r2SCAN run on amorphous InGaZnO4 with a low mass density of 5.53 g cm⁻³, O atom (bonded to 1 In, 1 Ga and 2 Zn; 3.98 Å from the defect) at interstitial H (charge +1; as a hydroxyl; nearest metals Zn at 2.3 Å, Ga at 2.4 Å, Zn at 2.8 Å, Zn at 2.9 Å and Zn at 3.1 Å) (remark: not checked against measurements; a learned potential made the glass; without the cell's charged background, about 0.2 eV higher per unit of positive charge; with the core hole its sign may differ) finished: initial-state O 1s binding energy relative to the average for oxygen in the defect-free film = 0.61 eV, initial-state O 1s core-level binding energy shift relative to the same atom in the defect-free structure = 0.04 eV